DFT results

non-crystalline InGaZnO4 formed by cooling at 3 kelvin per picosecond, O atom (bonded to 1 In and 2 Zn; 2.77 Å from the defect) at interstitial H (charge -1; as H on metal; nearest metals Zn at 1.8 Å, Zn at 2.0 Å, Ga at 2.0 Å, Ga at 2.8 Å and Zn at 3.1 Å) | DFT-r2SCAN (remark: such values missed their lab check; a learned potential made the glass; usually not the lowest form at this charge) | electric quadrupole coupling constant C_Q of the O-17 nucleus 1.30 MHz | quadrupolar asymmetry parameter ηQ 0.76